Simulation summary

crystal, space group, functional, result
NdTm3S6, "P21/m, monoclinic", r2SCAN, min. mode Gruneisen parameter at Γ (wavenumbers over 50 cm⁻¹) 0.07; Gruneisen parameter of the highest-frequency Gamma-point phonon 1.24; dω/dP of the highest-frequency Γ-point mode 5.39 cm⁻¹ per GPa; maximum zone-center phonon frequency without the nonanalytic correction 350 cm^-1; pressure shift rate dν/dP of the highest-wavenumber Raman band 5.39 cm⁻¹ per GPa; bulk modulus under hydrostatic pressure 80 GPa
AcGe2, I41/amd, r2SCAN, min. mode Gruneisen parameter at Γ (wavenumbers over 50 cm⁻¹) 0.32; Gruneisen parameter of the highest-frequency Gamma-point phonon 1.40; dω/dP of the highest-frequency Γ-point mode 4.06 cm⁻¹ per GPa; maximum zone-center phonon frequency without the nonanalytic correction 190 cm^-1; pressure-induced shift rate of the highest-frequency Raman peak 4.06 cm⁻¹ per GPa; bulk modulus under hydrostatic pressure 65 GPa
PrRhGe3, "I4mm, tetragonal", r2SCAN, min. mode Gruneisen parameter at Γ (wavenumbers over 50 cm⁻¹) 0.67; Gruneisen parameter of the highest-frequency Gamma-point phonon 1.64; dω/dP of the highest-frequency Γ-point mode 3.97 cm⁻¹ per GPa; maximum zone-center phonon frequency without the nonanalytic correction 260 cm^-1; pressure-induced shift rate of the highest-frequency Raman peak 3.97 cm⁻¹ per GPa; bulk modulus under hydrostatic pressure 108 GPa
TaFeGe, Pnma, r2SCAN, min. mode Gruneisen parameter at Γ (wavenumbers over 50 cm⁻¹) 0.35; Gruneisen parameter of the highest-frequency Gamma-point phonon 1.63; dω/dP of the highest-frequency Γ-point mode 2.84 cm⁻¹ per GPa; maximum zone-center phonon frequency without the nonanalytic correction 319 cm^-1; pressure-induced shift rate of the highest-frequency Raman peak 2.76 cm⁻¹ per GPa; bulk modulus under hydrostatic pressure 183 GPa
CaGe(PO4)2, "C2/c, monoclinic", r2SCAN, min. mode Gruneisen parameter at Γ (wavenumbers over 50 cm⁻¹) 0.18; Gruneisen parameter of the highest-frequency Gamma-point phonon 0.31; dω/dP of the highest-frequency Γ-point mode 4.63 cm⁻¹ per GPa; maximum zone-center phonon frequency without the nonanalytic correction 1221 cm^-1; pressure shift rate dν/dP of the highest-wavenumber Raman band 4.63 cm⁻¹ per GPa; bulk modulus under hydrostatic pressure 82 GPa
MgBeSi2P4, "I-4, tetragonal", r2SCAN, min. mode Gruneisen parameter at Γ (wavenumbers over 50 cm⁻¹) -1.24; Gruneisen parameter of the highest-frequency Gamma-point phonon 1.37; dω/dP of the highest-frequency Γ-point mode 8.02 cm⁻¹ per GPa; maximum zone-center phonon frequency without the nonanalytic correction 518 cm^-1; pressure-induced shift rate of the highest-frequency Raman peak 8.02 cm⁻¹ per GPa; bulk modulus under hydrostatic pressure 89 GPa
YCo4Ge6, "I-42m, tetragonal", r2SCAN, min. mode Gruneisen parameter at Γ (wavenumbers over 50 cm⁻¹) 0.99; Gruneisen parameter of the highest-frequency Gamma-point phonon 2.11; dω/dP of the highest-frequency Γ-point mode 5.00 cm⁻¹ per GPa; maximum zone-center phonon frequency without the nonanalytic correction 339 cm^-1; pressure-induced shift rate of the highest-frequency Raman peak 5.00 cm⁻¹ per GPa; bulk modulus under hydrostatic pressure 143 GPa
CaPtGe, "Pnma, orthorhombic", r2SCAN, min. mode Gruneisen parameter at Γ (wavenumbers over 50 cm⁻¹) 0.70; Gruneisen parameter of the highest-frequency Gamma-point phonon 1.83; dω/dP of the highest-frequency Γ-point mode 4.42 cm⁻¹ per GPa; maximum zone-center phonon frequency without the nonanalytic correction 238 cm^-1; pressure-induced shift rate of the highest-frequency Raman peak 4.42 cm⁻¹ per GPa; bulk modulus under hydrostatic pressure 98 GPa
Cu2MgGeTe4, "I-42m, tetragonal", r2SCAN, min. mode Gruneisen parameter at Γ (wavenumbers over 50 cm⁻¹) -0.28; Gruneisen parameter of the highest-frequency Gamma-point phonon 1.45; dω/dP of the highest-frequency Γ-point mode 7.46 cm⁻¹ per GPa; maximum zone-center phonon frequency without the nonanalytic correction 263 cm^-1; pressure-induced shift rate of the highest-frequency Raman peak 7.46 cm⁻¹ per GPa; bulk modulus under hydrostatic pressure 51 GPa
MnP-type IrSi, "Pnma, orthorhombic", r2SCAN, min. mode Gruneisen parameter at Γ (wavenumbers over 50 cm⁻¹) 0.35; Gruneisen parameter of the highest-frequency Gamma-point phonon 0.87; dω/dP of the highest-frequency Γ-point mode 1.76 cm⁻¹ per GPa; maximum zone-center phonon frequency without the nonanalytic correction 434 cm^-1; pressure-induced shift rate of the highest-frequency Raman peak 5.08 cm⁻¹ per GPa; bulk modulus under hydrostatic pressure 215 GPa
stannite-type Cu2CdSiTe4, -, r²SCAN+rVV10, min. mode Gruneisen parameter at Γ (wavenumbers over 50 cm⁻¹) -0.19; Gruneisen parameter of the highest-frequency Gamma-point phonon 1.25; pressure-induced shift rate of the highest-frequency Raman peak 7.84 cm⁻¹ per GPa; dω/dP of the highest-frequency Γ-point mode 7.84 cm⁻¹ per GPa; maximum zone-center phonon frequency without the nonanalytic correction 356 cm^-1; bulk modulus under hydrostatic pressure 57 GPa
ZrGeSb, "P4/nmm, tetragonal", r²SCAN+rVV10, min. mode Gruneisen parameter at Γ (wavenumbers over 50 cm⁻¹) 1.44; Gruneisen parameter of the highest-frequency Gamma-point phonon 1.82; pressure-induced shift rate of the highest-frequency Raman peak 3.26 cm⁻¹ per GPa; dω/dP of the highest-frequency Γ-point mode 3.76 cm⁻¹ per GPa; maximum zone-center phonon frequency without the nonanalytic correction 223 cm^-1; bulk modulus under hydrostatic pressure 108 GPa
InGe2Sb, "I-42d, tetragonal", r²SCAN+rVV10, min. mode Gruneisen parameter at Γ (wavenumbers over 50 cm⁻¹) -0.35; Gruneisen parameter of the highest-frequency Gamma-point phonon 1.16; pressure-induced shift rate of the highest-frequency Raman peak 5.07 cm⁻¹ per GPa; dω/dP of the highest-frequency Γ-point mode 5.07 cm⁻¹ per GPa; maximum zone-center phonon frequency without the nonanalytic correction 231 cm^-1; bulk modulus under hydrostatic pressure 53 GPa
ScCoGe, "Pnma, orthorhombic", r2SCAN, min. mode Gruneisen parameter at Γ (wavenumbers over 50 cm⁻¹) 0.60; Gruneisen parameter of the highest-frequency Gamma-point phonon 1.71; dω/dP of the highest-frequency Γ-point mode 4.37 cm⁻¹ per GPa; maximum zone-center phonon frequency without the nonanalytic correction 296 cm^-1; pressure-induced shift rate of the highest-frequency Raman peak 4.37 cm⁻¹ per GPa; bulk modulus under hydrostatic pressure 115 GPa
ZrCo2Si2, I4/mmm, r2SCAN, min. mode Gruneisen parameter at Γ (wavenumbers over 50 cm⁻¹) 1.17; Gruneisen parameter of the highest-frequency Gamma-point phonon 1.84; dω/dP of the highest-frequency Γ-point mode 4.73 cm⁻¹ per GPa; maximum zone-center phonon frequency without the nonanalytic correction 513 cm^-1; pressure-induced shift rate of the highest-frequency Raman peak 4.73 cm⁻¹ per GPa; bulk modulus under hydrostatic pressure 199 GPa
CdInSbTe, "R3m, rhombohedral", r²SCAN+rVV10, min. mode Gruneisen parameter at Γ (wavenumbers over 50 cm⁻¹) 0.76; Gruneisen parameter of the highest-frequency Gamma-point phonon 1.38; pressure-induced shift rate of the highest-frequency Raman peak 5.70 cm⁻¹ per GPa; dω/dP of the highest-frequency Γ-point mode 5.70 cm⁻¹ per GPa; maximum zone-center phonon frequency without the nonanalytic correction 182 cm^-1; bulk modulus under hydrostatic pressure 44 GPa